Computed values

- an O vacancy near the interface of SiO2 on relaxed Si0.75Ge0.25(001), 3.1 Å into the amorphous SiO2 from interface 1, at a site bonded to 2 Si: TASK (remark: one site in one model; shallow levels aren't counted) stable charge across the gap of Si0.75Ge0.25 0.00 e